DFT results

Ga$_2$ZrI$_6$ (space group R-3, No. 148)
functional: r2SCAN+D4
computed bandgap energy: 1.30 eV

dufrénoysite (Pb$_2$As$_2$S$_5$)
functional: HSE06
computed bandgap energy: 2.29 eV
experimental value: band gap 1.64 eV (polycrystal)

Mo$_3$Zn$_2$N (space group P4$_1$32, No. 213)
functional: revTPSS
computed bandgap energy: 0.00 eV

Ga2AlAsSe3 (space group P1)
functional: DD-RSH-CAM with spin-orbit coupling
computed bandgap energy: 2.23 eV

GaVO$_4$ (space group I-4, No. 82)
functional: G0W0 with spin-orbit coupling
computed bandgap energy: 6.08 eV

Ga$_{10}$Ge$_2$O$_{19}$ (space group Pm, No. 6)
functional: DD-r2SCANH with spin-orbit coupling
computed bandgap energy: 5.42 eV

Hf6PtSn2 (space group P-62m)
functional: r2SCAN
computed bandgap energy: 0.00 eV

HfSi$_6$Te$_8$ (space group R-3, No. 148)
functional: r2SCAN+rVV10
computed bandgap energy: 0.70 eV

Rh$_2$UO$_6$ (space group P4$_2$/mnm, No. 136)
functional: DD-r2SCANH with spin-orbit coupling
computed bandgap energy: 1.39 eV

HfPd$_6$Sn (space group P4/mmm, No. 123)
functional: r2SCAN
computed bandgap energy: 0.00 eV

HgIn$_4$Te$_2$Se (space group P2/m, No. 10)
functional: r2SCAN+rVV10
computed bandgap energy: 0.00 eV

Ba$_3$CaNb$_2$O$_9$ (space group P-3m1, No. 164)
functional: HSE06
computed bandgap energy: 4.30 eV